Computed values

Formula & System & Theory & Remark & Result \\
\hline
ZrSSe/ZrS$_{2}$ heterobilayer (ZrSSe on top, ordered Se-Zr-S from the bottom) under interlayer sliding from AbC AcB to AbC BaC stacking & stacking listed bottom to top, anions in uppercase, layers strained to a common in-plane lattice constant & LDA & not checked against measurements & a 3.631 Å; change in the vacuum-to-vacuum electric potential difference, top minus bottom -188.2 mV; switchable 2D sheet polarization (half the size of the change in dipole per area normal to the plane) 0.833 pC/m; activation energy for interlayer sliding from AbC AcB stacking 13.86 meV per unit cell; energy barrier per unit area for interlayer sliding away from AbC AcB stacking 1.214 meV Å⁻²; activation energy for interlayer sliding from AbC BaC stacking 9.51 meV per unit cell \\
5-layer stack of InSe in AbbA BccB CaaC AbbA CaaC stacking & site order: bottom to top, uppercase = anion & LDA & not checked against measurements & unit-cell parameter frozen at the single-layer value 3.951 Å; potential step (top vacuum minus bottom vacuum) -19.4 mV; 2D polarization P$_{z}$ (+z upward, normal to the layers) -0.172 pC/m \\
bilayer of α-In$_{2}$Se$_{3}$-type In$_{2}$S$_{3}$, top layer fourfold side down and bottom layer fourfold side up, sliding from AcBbA BcCaB to AcBbA CaAbC stacking & compressive normal stress of 8 GPa across the layers, letters run bottom to top, capital letters denote anions & rev-vdW-DF2 & not checked against measurements; a layer's own planes slip at some shifts, so it may keep its form only by symmetry & unit-cell parameter frozen at the single-layer value 3.891 Å; change in the vacuum-to-vacuum electric potential difference, top minus bottom -92.1 mV; switchable 2D sheet polarization (half the size of the change in dipole per area normal to the plane) 0.408 pC/m \\